Computed values

crystal & space group & theory & result \\
\hline
intermetallic Ta6Mo5Pt & Immm & r²SCAN & states at the Fermi level 0.45 per eV per atom \\
intermetallic ZrNiIrSn & F-43m & r²SCAN & mean Bader basin volume (Zr) 12.8 Å³; mean Bader basin volume (Ni) 13.9 Å³; mean Bader basin volume (Ir) 22.2 Å³; mean Bader basin volume (Sn) 17.4 Å³ \\
BaMoO3 (barium molybdenum oxide) & C2221 & r2SCAN+U & field gradient Vzz (Mo) -8.84 ×10²¹ V/m²; field gradient's asymmetry (Mo) 0.63; quadrupole coupling size (Mo) 4.70 MHz; highest NQR line (Mo) 1.32 MHz \\
TlFe(AsO4)2 & I-4m2 & HSE & calculated band gap 3.44 eV \\
Cs2PbThS4 (cesium lead thorium sulfide) & P2/m & r2SCAN+rVV10 & bulk modulus 41 GPa \\
Zn3B7O13F boracite & - & r²SCAN & mean Bader charge (Zn) 1.44 e; mean Bader charge (B) 2.44 e; mean Bader charge (O) -1.58 e; mean Bader charge (F) -0.79 e \\
Rb6Br5 (rubidium bromide) & C2/m & r2SCAN+rVV10 & mean Bader basin volume (Rb) 33.3 Å³; mean Bader basin volume (Br) 50.5 Å³ \\
K2NpSnO6 (potassium neptunium tin oxide) & Fm-3m & r2SCAN+U & largest spin moment within a sphere 1.03 μB \\